{"compound": "Rh3Cu4", "space_group": "I4/mmm", "system": "(110) surface, 9.4 Å film", "method": "DFT-r2SCAN", "surface energy [J/m²]": 2.20}
{"compound": "CaMgIn", "space_group": "P6̄2m", "method": "DFT-PBEsol", "remark": "without LO-TO splitting", "top optical phonon [cm⁻¹]": 210}
{"compound": "VW2Si6", "space_group": "I4/mmm", "method": "DFT-PBEsol", "bulk modulus [GPa]": 216}
{"compound": "Ta3NbV2C6", "space_group": "P4mm", "system": "Zr substituting for V (site 1 of 2), 1 in 8", "method": "DFT-r2SCAN", "substitution energy [eV]": -1.04}
{"compound": "ZnAs₂ (zinc diarsenide)", "space_group": "P4₃2₁2", "method": "HISS", "calculated band gap [eV]": 1.99, "lab value": "ZnAs2 (P21/c): band gap 0.92 eV"}
{"compound": "Ag6SnSb", "space_group": "P4/mmm", "method": "DFT-HSE06", "remark": "doubtful", "density of states within about 0.4 eV of the Fermi level [states/eV per atom]": 0.238}
{"compound": "NbS", "space_group": "P3m1", "system": "Si substituting for Nb, 1 in 18", "method": "DFT-PBEsol", "substitution energy [eV]": 2.78}
{"compound": "CuCd₂InS₄", "space_group": "I4̄2m", "method": "DFT-PBEsol", "energy of formation [eV per atom]": -0.57}